With DD-r²SCANH, we obtain for Cd2HgZn2Se5 [R3m] a calculated lowest direct bandgap of 1.274 eV.

With r²SCAN, we obtain for Ba2AuP [Fm-3m] (-1.5% biaxial strain in the (111) plane) a calculated lowest direct bandgap of 1.152 eV.

Calculations on KCsS [P63/mmc] with WC yield a calculated lowest direct bandgap of 1.856 eV.

With HSE06, we obtain for ZnSnAs2 (zinc tin arsenide) [P-4m2] a calculated lowest direct bandgap of 0.509 eV. Experimentally, ZnSnAs2 (I-42d) has a band gap of 0.7 eV.

With r²SCAN-L, we obtain for ZrTiSe4 [C2/m] (remark: doubtful: the gap is so narrow that the bands may be crossed or inverted) a calculated lowest direct bandgap of 0.058 eV.

Calculations on Na3LiH4Se4 [P1] with DD-PBE0 yield a calculated lowest direct bandgap of 5.058 eV.

With HSE06, we obtain for LiLaNBr [R3m] a calculated lowest direct bandgap of 3.329 eV and a hole effective mass (harmonic mean over directions) of 1.108 m_0.

With DD-r²SCANH, we obtain for α-platinum(IV) oxide [P-3m1] a calculated lowest direct bandgap of 3.236 eV.

With evGW0@r²SCAN, we obtain for Tl2Ga2S3Te [P3m1] a calculated lowest direct bandgap of 0.757 eV.

Calculations on Fr2Tl2I3Br [Pm] (-2% uniaxial strain along [001]) with LC-ωPBE yield a calculated lowest direct bandgap of 8.309 eV.

Calculations on 2H-CuAlO2 [P63/mmc] (at 12 GPa) with WC yield a calculated lowest direct bandgap of 2.455 eV.

With GW (G0W0@r²SCAN), we obtain for AlB2P2As [I-4m2] (+1% biaxial strain in the (001) plane) a calculated lowest direct bandgap of 1.553 eV.

With r²SCAN, we obtain for KCl3 (potassium trichloride) [R-3m] a calculated lowest direct bandgap of 3.144 eV.

Calculations on wurtz-stannite MgCu2SiS4 with sX-LDA yield a calculated lowest direct bandgap of 3.013 eV. When it is measured, the band gap is 3.2 eV (orthorhombic).

Calculations on AgCu2PTe4 [I-42m] with HSE06 yield a calculated lowest direct bandgap of 0.807 eV and a hole effective mass (harmonic mean over directions) of 0.187 m_0.

Calculations on CdZn2SeTe2 [P2] (+1.2% uniaxial strain along [010]) with DD-PBE0 yield a calculated lowest direct bandgap of 0.903 eV.